First-principles data

| Compound | Space group | Functional | Remark | Position of the strongest Raman peak (HSE06) [cm⁻¹] |
|---|---|---|---|---|
| RbZnScTe3 | Cmcm | HSE06 | with a line 67% as strong at 84 cm⁻¹ | 132 |
| AgS$_2$Sc | P-3m1, #164 | HSE06 | with a line 74% as strong at 212 cm⁻¹ | 298 |
| ZnS | P6222 | HSE06+D3 | with a line 85% as strong at 248 cm⁻¹ | 351 |
| Ba$_2$HgO$_3$ | R-3m, #166 | HSE06 | with a line 95% as strong at 658 cm⁻¹ | 186 |
| Li4Ni3Ti3Sb2O16 | Cm | HSE06 | with a line 69% as strong at 642 cm⁻¹ | 709 |
| GdNiO$_2$ | C2/m, #12 | HSE06 | with a line 82% as strong at 678 cm⁻¹ | 366 |